Q: What does r2SCAN, of the electrons alone, at long wavelengths give for HeAs2Se3 (Pmn21)?
A: The birefringence is 0.763 and the refractive index is 2.610.

Task: estimate the r2SCAN result for antimony selenoiodide (C2/m, #12).
Answer: electronic permittivity 9.06